Cl4 Cs1 K2 Tl1 (space group P2/m, no. 10), biaxially strained by +1% in the (010) plane by DFT-r2SCAN -> hole mass (harmonic mean over directions) 1.890 m_e, median energy of the optical transitions 9.472 eV, energy relative to the unstrained cell 0.468 meV/atom, mean in-plane stress, positive in tension 0.299 GPa
Bi1 O6 Pb1 Sb1 Sr1 (space group F$\bar{4}$3m, no. 216) by MS2 -> hole mass (harmonic mean over directions) 0.611 m_e
C$_{4}$H$_{4}$N$_{2}$O$_{3}$ (space group P$\bar{1}$, no. 2), under an applied pressure of 3 GPa by r2SCAN+D3(BJ) -> hole mass (harmonic mean over directions) 2.888 m_e
Br4 Cs2 H2 S1 (space group I4/mmm, no. 139) by DFT-r2SCAN (remark: doubtful: two programs disagree under PBEsol) -> hole mass (harmonic mean over directions) 2.554 m_e
CdSiO$_{3}$ (cadmium metasilicate) (space group P2$_{1}$/c, no. 14), +2% strain along [010], no Poisson relaxation by HSEsol (remark: doubtful) -> hole mass (harmonic mean over directions) 3.010 m_e
CsBrF$_{6}$ (cesium hexafluorobromate(V)) (space group R$\bar{3}$m, no. 166) by DFT-r2SCAN (remark: doubtful) -> hole mass (harmonic mean over directions) 5.757 m_e
C$_{10}$H$_{6}$Cl$_{2}$N$_{2}$S$_{2}$ (space group P$\bar{1}$, no. 2), under an applied pressure of 1 GPa by rVV10 (remark: doubtful) -> hole mass (harmonic mean over directions) 5.008 m_e
GaVO$_{4}$ (gallium orthovanadate) (space group P2/c, no. 13) by DFT-PBEsol (remark: doubtful) -> hole mass (harmonic mean over directions) 1.026 m_e
C$_{7}$H$_{8}$O$_{2}$Te (space group P$\bar{1}$, no. 2) by OFR2 (remark: doubtful) -> hole mass (harmonic mean over directions) 2.229 m_e
Tl2HgSnS4 (space group C2) by DFT-r2SCAN -> hole mass (harmonic mean over directions) 0.608 m_e
C$_{6}$H$_{4}$S$_{4}$ (space group P2$_{1}$/c, no. 14), under an applied pressure of 3 GPa by PBEsol+D3(BJ) -> hole mass (harmonic mean over directions) 1.590 m_e
Bi1 O3 Sc1 (space group C2/m, no. 12) by WC -> hole mass (harmonic mean over directions) 2.058 m_e